Compound; System; Theory; Remark; Result
bare Ru(0001); "bis(ethylcyclopentadienyl)ruthenium adsorbed on a full inhibitor layer of (dimethylamino)dimethyl(3,3,3-trifluoropropyl)silane (bound by SiMe2(C2H4CF3)(NMe2) → SiC7H15NF3* + ½ H2; 1.9 per nm²), less one molecule per cell,, 1.57 nm² cell"; optB88-vdW//r2SCAN+rVV10; not checked against measurements; E_ads of the molecule (negative = bound) -1.58 eV
bare W(110); "reaction C3H7O* → C3H7* + O* at a full inhibitor layer of isopropanol (bound by iPrOH → C3H7O* + ½ H2; 4.0 per nm²), 1.48 nm² cell"; rev-vdW-DF2//r2SCAN+rVV10; "r2SCAN+rVV10 missed its lab check on layers' densities and losses; the products may lie far above their lowest places"; reaction energy before product desorption -0.67 eV
clean TiN(100) surface; "bis(ethylcyclopentadienyl)ruthenium adsorbed on a full inhibitor layer of butanoic acid (bound by nPrCOOH → C4H7O2* + ½ H2; 5.6 per nm²), less one molecule per cell,, 1.78 nm² supercell"; r2SCAN+rVV10; -; "interatomic distance of the closest molecule–inhibitor hydrogen–hydrogen pair 2.22 Å; height of the precursor Ru atom above the topmost heavy atom of the undisturbed layer 2.0 Å; net Bader charge of the adsorbed molecule 0.01 e"
methylated amorphous SiO2 (a model of SiOCH), with 2.8 Si-CH3 and 1.4 OH per nm², carrying the product of O-H* + Mo(cht)(CO)3 → O-Mo(CO)3(cht·H)*; reaction Mo(CO)3(cht·H)* + H2 → MoH(CO)3(cht·H)* + H* (with that H on an atom that held the fragment), 1.45 nm² cell; rev-vdW-DF2//r2SCAN+rVV10; "not checked against measurements; a product has no bond to the surface, and might desorb; one patch of a glass that a learned potential made; other bonds change too; the precursor's own reaction is doubtful; the slab may have a lower form"; energy of the adsorbed products relative to the separated reactants 0.21 eV
amorphous HfO2 with 6.7×10¹⁴ OH/cm²; "reaction O-H* + HfCp(OMe)3 → O-Hf(C5H5)(OMe)2* + MeOH (HfCp(OMe)3 = (cyclopentadienyl)trimethoxohafnium) at a full inhibitor layer of aniline (bound by aniline + OH* → C6H6N* + H2O; 4.2 per nm²), 1.19 nm² supercell"; optB88-vdW//r2SCAN+rVV10; "not checked against measurements; a surface atom is drawn up, over an unknown barrier; one patch of a glass that a learned potential made"; "energy of the adsorbed products relative to the separated reactants 0.47 eV; reaction energy from the separated reactants to the separated products 1.06 eV"
amorphous Al2O3 with 7.2 OH per nm²; "reaction C4H7O2* + H2 → nPrCOOH + H* at a full inhibitor layer of butanoic acid (bound by nPrCOOH + OH* → C4H7O2* + H2O; 4.5 per nm²), 1.11 nm² cell, gas at 10 Pa"; transition-state theory on optB88-vdW//r2SCAN+rVV10; "r2SCAN+rVV10 missed its lab check on layers' densities and losses; a higher saddle may lie on the way; one patch of a glass that a learned potential made; the loss may only thin the layer; the reference surface relaxed to a lower form; the slab has a lower form"; "log10 of the site-normalized net reaction rate in s⁻¹ at 150 °C, with competing channels neglected -21.3; log10 of the site-normalized net reaction rate in s⁻¹ at 250 °C, with competing channels neglected -16.6; log10 of the site-normalized net reaction rate in s⁻¹ at 350 °C, with competing channels neglected -13.4; log10 of the site-normalized net reaction rate in s⁻¹ at 450 °C, with competing channels neglected -11.2"
OH-terminated wz-CoO(0001), 5.7 bridge-bonded OH per nm², a model for cobalt's native oxide; "reaction C4H9O3P* + H* → C4H10 + O3P* at a full inhibitor layer of butylphosphonic acid (bound by BuPO3H2 → PC4H10O3* + H*; 2.8 per nm²), 1.40 nm² supercell"; transition-state theory on rev-vdW-DF2//r2SCAN+rVV10; "r2SCAN+rVV10 missed its lab check on layers' densities and losses; a product that is written as adsorbed lies loose; other bonds change too; this method nearly closes the oxide's gap"; "log10 k_r (reverse reaction, k_r in s⁻¹) at 250 °C -3.2; Arrhenius activation energy for desorption of the gaseous product at 250 °C 0.34 eV; log10 k in s⁻¹ for the product desorption step at 250 °C 12.9"
clean Cu(111) surface; "reaction Ru(EtCp)(dmpd) → C14H19Ru* + H* (by C-H scission; Ru(EtCp)(dmpd) = (2,4-dimethylpentadienyl)(ethylcyclopentadienyl)ruthenium) at a full inhibitor layer of 3-hexyne (bound by hexyne → C6H9* + ½ H2; 2.7 per nm²), 1.48 nm² supercell"; rev-vdW-DF2//r2SCAN+rVV10; "not checked against measurements; a product has no bond to the surface, and might desorb; the inhibitors move aside, over an unknown barrier"; energy of the adsorbed products relative to the separated reactants 0.90 eV
β-Si3N4(0001) with 6.0 OH and 6.0 NH per nm², carrying the product of O-H* + Ru(EtCp)(NC4H4) → O-Ru(EtCp)* + pyrrole; reaction Ru(EtCp)* + H2 → RuH* + EtCpH, surface cell area 1.50 nm², p = 10 Pa; transition-state theory on ωB97M-V//r2SCAN+rVV10; "not checked against measurements; a spin crossing wasn't calculated; other bonds change too; the saddle may be that of another motion; the slab has a lower form; with estimated vibrations"; "log10 of the site-normalized net reaction rate in s⁻¹ at 150 °C, with competing channels neglected -47.9; log10 of the site-normalized net reaction rate in s⁻¹ at 250 °C, with competing channels neglected -38.3; log10 of the site-normalized net reaction rate in s⁻¹ at 350 °C, with competing channels neglected -31.7; log10 of the site-normalized net reaction rate in s⁻¹ at 450 °C, with competing channels neglected -27.0"
amorphous WO3 with 4.1 OH per nm² (a model of tungsten's native oxide), carrying the product of Mo(C6H6)2 → Mo(C6H6)* + C6H6; reaction Mo(C6H6)* + H2 → MoH(C6H6·H)*, 1.46 nm² supercell; HSE06-D3(BJ)//r2SCAN+rVV10; "not checked against measurements; a higher saddle may lie on the way; a lower path may exist; its electronic state is in doubt; one patch of a glass that a learned potential made; the precursor's own reaction is doubtful; the reference surface relaxed to a lower form; the saddle may be that of another motion; the surface rearranged as it relaxed"; saddle-point energy relative to the isolated reactants 0.90 eV
clean Mo(110) surface; "reaction MoO2Cl2 → MoOCl2* + O* at a full inhibitor layer of pinacolborane (bound by HBpin → BC6H12O2* + ½ H2; 2.6 per nm²), surface cell area 1.54 nm², p = 10 Pa"; transition-state theory on r2SCAN+rVV10; "not checked against measurements; from a constrained structure, not a true saddle; the adsorbed precursor is ionized, so this holds only at about one per cell; the top may be a constrained point on the way into the layer; with estimated vibrations"; "log10 of the attempt frequency for reaction from the adsorbed state in s⁻¹ at 400 °C 11.8; log10 of the rate constant from the adsorbed state in s⁻¹ at 400 °C 0.8"
bare Co(0001) versus amorphous SiO2 with 4.1 OH per nm²; initial uptake of bis(cyclopentadienyl)dimethylhafnium with no inhibitor, precursor at 10 Pa; transition-state theory on optB88-vdW//r2SCAN+rVV10 (no better than guessing on published processes); "r2SCAN+rVV10 missed its lab check on sticking probabilities; first steps on ideal surfaces, not a film's selectivity; one patch of a glass that a learned potential made; the slab has a lower form; this approach missed its lab check on selectivity; uptake on Co(0001) may be too high"; "log10[uptake rate on Co(0001) / uptake rate on SiO2] at 150 °C 0.0; log10[uptake rate on Co(0001) / uptake rate on SiO2] at 250 °C 0.0; log10[uptake rate on Co(0001) / uptake rate on SiO2] at 350 °C -0.2"
(OH + H)/Si(100)-(2×1) (1 OH and 1 H per dimer, all OH on the same side of the row); reaction Si-H* + MoCl5 → Si-MoCl4* + HCl, surface cell area 1.18 nm², p = 10 Pa; transition-state theory on r2SCAN+rVV10; "this method missed its lab check on sticking probabilities; a lower path may exist; a lower, reacted state exists; includes a surface proton's move; with estimated vibrations"; "log10 of the attempt frequency for reaction from the adsorbed state in s⁻¹ at 250 °C 14.9; log10 of the rate constant from the adsorbed state in s⁻¹ at 250 °C 1.2"